Calculated properties

We ran DFT-r2SCAN on FeAg2CuO4 [P2/m] (+2.25% shear strain between [010] and [001]) and found that its electronic DOS in a window of about ±0.2 eV centered on the Fermi energy is 0.190 states/eV per atom, its spin polarization P close to the Fermi level is -21.72 % and its maximum site-projected spin moment is 1.741 μ_B.
When Cu3Zr5 [P4/mmm, tetragonal] (under biaxial strain of +0.5% in the (001) plane) is calculated with LAK, the electronic DOS in a window of about ±0.2 eV centered on the Fermi energy is 0.827 states/eV per atom.
We ran DFT-r2SCAN on AuCu3 [P4/nmm, tetragonal] and found that its electronic DOS in a window of about ±0.2 eV centered on the Fermi energy is 0.295 states/eV per atom.
We ran TPSS on HfTaF6 [Fm-3m] (remark: doubtful: a missing or small moment may come from starting with too little spin, or none) and found that its electronic DOS in a window of about ±0.2 eV centered on the Fermi energy is 1.066 states/eV per atom.
We ran DFT-PBEsol on Ag3Ru4 [R-3m, rhombohedral] (under biaxial strain of -2% in the (0001) plane) and found that its electronic DOS in a window of about ±0.2 eV centered on the Fermi energy is 0.970 states/eV per atom, its elastic strain energy is 19.11 meV atom⁻¹ and its average in-plane stress (tensile positive) is -11.08 GPa.
When 6R-Se2Ta [R3m, rhombohedral] (uniaxially strained by +1% along [11-20]) is calculated with optB86b-vdW, the electronic DOS in a window of about ±0.2 eV centered on the Fermi energy is 0.640 states/eV per atom.
When Pd3Ag2 [P4/mmm] (+2% biaxial strain in the (001) plane, other dimensions held) is calculated with DFT (LDA), the electronic DOS in a window of about ±0.2 eV centered on the Fermi energy is 0.897 states/eV per atom.
We ran DFT-r2SCAN on Au3BiTe4 [C2/m, monoclinic] and found that its electronic DOS in a window of about ±0.2 eV centered on the Fermi energy is 0.309 states/eV per atom.
We ran SG4 on Ba2BiCu2OP [Cm, monoclinic] and found that its electronic DOS in a window of about ±0.2 eV centered on the Fermi energy is 0.629 states/eV per atom.
We ran DFT-r2SCAN on CuNi2VS4 [P-42m] (remark: doubtful: the average over energy may be far from the value at the Fermi level itself, and can even change the other way) and found that its electronic DOS in a window of about ±0.2 eV centered on the Fermi energy is 0.550 states/eV per atom.
We ran DFT-r2SCAN on ZrTaMo6 [Amm2] (remark: doubtful) and found that its electronic DOS in a window of about ±0.2 eV centered on the Fermi energy is 0.490 states/eV per atom.
We ran DFT-r2SCAN on Co4Ni4Pt [I4/mmm, tetragonal] (uniaxial strain ∥ [100]: +2.4%, transverse dimensions constant) and found that its electronic DOS in a window of about ±0.2 eV centered on the Fermi energy is 0.873 states/eV per atom, its spin polarization P close to the Fermi level is -67.31 %, its maximum site-projected spin moment is 1.990 μ_B, its elastic strain energy is 6.889 meV atom⁻¹ and its axial stress under uniaxial loading (tensile positive) is 8.010 GPa.